Calculated properties

orthorhombic YScO3(001) on cubic Ca3PN(110) by r2SCAN+rVV10 => work of separation W_sep 0.985 J/m², shortest nearest-neighbor distance across the interface 2.22 Å, interfacial dipole shift 0.372 eV
hexagonal Hf5Ge3(0001) on trigonal La2O3(0001) by r2SCAN+rVV10 (remark: this method failed a lab check: work of separation) => work of separation W_sep 1.81 J/m²
trigonal SnS2(0001) on rhombohedral B6O(0001) by r2SCAN+rVV10 => work of separation W_sep 1.72 J/m², shortest nearest-neighbor distance across the interface 1.83 Å, interfacial dipole shift 0.763 eV
P4/mbm Mo3B2(201) on R-3m B6P(10-11) by r2SCAN+rVV10 (remark: this method failed a lab check: work of separation) => work of separation W_sep 3.81 J/m²
rhombohedral Ga2O3(10-11) on orthorhombic Bi2MoO6(110) by r2SCAN+rVV10 => work of separation W_sep 1.13 J/m², shortest nearest-neighbor distance across the interface 1.85 Å, interfacial dipole shift 0.584 eV
cubic Cu(111) on cubic Li2O(111) by r2SCAN+rVV10 (remark: this method failed a lab check: work of separation) => work of separation W_sep 0.597 J/m²
InSe(0001) [P63/mmc] on cubic HfO2(111) by r2SCAN+rVV10 => work of separation W_sep 0.272 J/m², shortest nearest-neighbor distance across the interface 3.22 Å, interfacial dipole shift -0.0824 eV
hexagonal Ni3N(0001) on cubic BP(110) by r2SCAN+rVV10 (remark: this method failed a lab check: work of separation) => work of separation W_sep 3.40 J/m²
cubic FeS2(100) on cubic BaTe(100) by r2SCAN+rVV10 => work of separation W_sep 0.475 J/m², shortest nearest-neighbor distance across the interface 3.14 Å, interfacial dipole shift 0.738 eV
cubic NaCl(110) on cubic CoAl2O4(110), fit 2 by r2SCAN+rVV10 => work of separation W_sep 0.745 J/m², shortest nearest-neighbor distance across the interface 2.09 Å, interfacial dipole shift -2.11 eV
tetragonal IrO2(100) on orthorhombic MoO3(100) by r2SCAN+rVV10 (remark: this method failed a lab check: work of separation) => work of separation W_sep 1.49 J/m²
P-3m1 PtS2(0001) on R-3c Al2O3(0001) by r2SCAN+rVV10 => work of separation W_sep 0.493 J/m², shortest nearest-neighbor distance across the interface 2.56 Å, interfacial dipole shift -0.345 eV
cubic K2O(111) on orthorhombic InS(010) by r2SCAN+rVV10 => work of separation W_sep 0.425 J/m², shortest nearest-neighbor distance across the interface 3.19 Å, interfacial dipole shift -2.91 eV
Fm-3m Pt(100) on P-6m2 TaN(10-11), fit 4 by r2SCAN+rVV10 => work of separation W_sep 5.90 J/m², shortest nearest-neighbor distance across the interface 2.60 Å, interfacial contact potential 1.57 eV
Fm-3m Cu(111) on Fm-3m Pt(111), fit 2 by r2SCAN+rVV10 => work of separation W_sep 4.01 J/m², shortest nearest-neighbor distance across the interface 2.44 Å, interfacial contact potential -0.817 eV
Fm-3m KCl(100) on P-4m2 CdZnTe2(001) [zincblende (100)] by r2SCAN+rVV10 => work of separation W_sep 0.326 J/m², shortest nearest-neighbor distance across the interface 2.50 Å, interfacial dipole shift -1.26 eV
Pnma Sr3GeO(010) on I23 Bi12SiO20(100) by r2SCAN+rVV10 => work of separation W_sep 1.54 J/m², shortest nearest-neighbor distance across the interface 2.18 Å, interfacial dipole shift -1.91 eV
orthorhombic PrScO3(001) on cubic InP(110) by r2SCAN+rVV10 => work of separation W_sep 1.37 J/m², shortest nearest-neighbor distance across the interface 2.15 Å, interfacial dipole shift -1.53 eV
cubic MgO(100) on orthorhombic KNbO3(100) by r2SCAN+rVV10 => work of separation W_sep 0.437 J/m², shortest nearest-neighbor distance across the interface 2.14 Å, interfacial dipole shift 1.55 eV
TiO2(110) [P42/mnm] on tetragonal CuInSe2(101) by r2SCAN+rVV10 => work of separation W_sep 0.679 J/m², shortest nearest-neighbor distance across the interface 2.19 Å, interfacial dipole shift -0.0243 eV
Pm-3m KMgF3(100) on P-4m2 AlInP2(001) [zincblende (100)] by r2SCAN+rVV10 => work of separation W_sep 0.706 J/m², shortest nearest-neighbor distance across the interface 2.24 Å, interfacial dipole shift -0.0236 eV
cubic NaH(100) on tetragonal SnO2(100) by r2SCAN+rVV10 => work of separation W_sep 0.369 J/m², shortest nearest-neighbor distance across the interface 2.41 Å, interfacial dipole shift -1.43 eV
cubic HoAs(100) on rhombohedral AlF3(11-20) by r2SCAN+rVV10 (remark: this method failed a lab check: work of separation) => work of separation W_sep 0.916 J/m²
orthorhombic LiB3O5(100) on cubic CuI(110) by r2SCAN+rVV10 => work of separation W_sep 0.255 J/m², shortest nearest-neighbor distance across the interface 2.03 Å, interfacial dipole shift -1.05 eV